Calculated properties

| Compound | Symmetry | Theory | Theoretical energy band gap [eV] | experiment |
|---|---|---|---|---|
| arsenolite (arsenious oxide) | Fd3̄m, No. 227 | hybrid DFT (HSE06) | 5.39 | band gap 4.0 eV (senarmontite type) |
| FeRuO4 | I41md | hybrid DFT (HSE06) | 1.40 | - |
| Ba2Cu2Se3 | Pbam | hybrid DFT (HSE06) | 1.73 | - |
| ScSb₃Te₆ | C2/c, No. 15 | r2SCAN+rVV10 | 0.33 | - |